First-principles data

Task: estimate the harmonic transition-state theory on rev-vdW-DF2 result for *CH2OH → *HCHO + *H over Mo(110) (remark: this method missed its lab check on barriers).
Answer: log10(kf/s⁻¹) at 200 °C 7.8, log10(kf/s⁻¹) at 300 °C 8.7, log10(kf/s⁻¹) at 400 °C 9.4 and lg(k_rev/s⁻¹) at 300 °C, site-normalised, unit coverages -2.8